DFT results

[r²SCAN] Zn2Ga2Al3 [P-1]: ε_2 at 0.5 eV excluding the intraband (Drude) term = 113, ε_2 at 0.75 eV excluding the intraband (Drude) term = 75, ε_2 at 1 eV excluding the intraband (Drude) term = 64, ε_2 at 1.25 eV excluding the intraband (Drude) term = 47, ε_2 at 1.5 eV excluding the intraband (Drude) term = 36, ε_2 at 2 eV excluding the intraband (Drude) term = 28
[r²SCAN] Ca2Ni2Si [Immm]: ε_2 at 3 eV excluding the intraband (Drude) term = 8.5, ε_2 at 5 eV excluding the intraband (Drude) term = 4.4
[r²SCAN] YTiAsO [P4/nmm]: ε_2 at 0.5 eV excluding the intraband (Drude) term = 12, ε_2 at 0.75 eV excluding the intraband (Drude) term = 6.2, ε_2 at 1 eV excluding the intraband (Drude) term = 0.90, ε_2 at 1.25 eV excluding the intraband (Drude) term = 0.39, ε_2 at 1.5 eV excluding the intraband (Drude) term = 2.4, ε_2 at 2 eV excluding the intraband (Drude) term = 3.7
[r²SCAN+rVV10] La6CP2S3 [C2/m]: ε_2 at 0.5 eV excluding the intraband (Drude) term = 4.7, ε_2 at 0.75 eV excluding the intraband (Drude) term = 2.5, ε_2 at 1 eV excluding the intraband (Drude) term = 1.2, ε_2 at 1.25 eV excluding the intraband (Drude) term = 1.7, ε_2 at 1.5 eV excluding the intraband (Drude) term = 2.6, ε_2 at 2 eV excluding the intraband (Drude) term = 2.2